Formula & Case & Method & Remark & Average length of the C–Ti bonds anchoring the molecules to the surface [angstrom] & Bader charge of the largest adsorbed moiety of a molecule, averaged over the molecules [e] & μ_cell(inhibited) − μ_cell(uninhibited), positive for the positive end outward [e Å] \\
\hline
pristine TiN(100) & inhibitor layer of 1-hexyne (bound by BuCCH → C6H9* + ½ H2), inhibitor coverage 0.6 nm⁻² (molecules), 1.78 nm² cell & r2SCAN+rVV10 & its electronic state is in doubt & 2.10 & -0.69 & -0.16 \\